Computed values

Crystal & Theory & Result \\
\hline
CdTe/Zn0.4375Cd0.5625Te on CdTe(110) & HSE06 + SOC & conduction band offset (Zn$_{0.4375}$Cd$_{0.5625}$Te relative to CdTe) 0.00922 eV; valence band offset (CdTe relative to Zn$_{0.4375}$Cd$_{0.5625}$Te) -0.0796 eV; calculated E$_{g}$(CdTe) 1.27 eV; calculated E$_{g}$(Zn$_{0.4375}$Cd$_{0.5625}$Te) 1.20 eV \\
YPd$_{3}$(111) (Pm-3m)/MoO$_{2}$(010) (P2$_{1}$/c) & r2SCAN+rVV10 & work of separation W$_{sep}$ 2.04 J/m2; smallest cross-interface atomic separation 2.21 angstrom; contact potential difference Φ(YPd$_{3}$) − Φ(MoO$_{2}$) -2.01 eV \\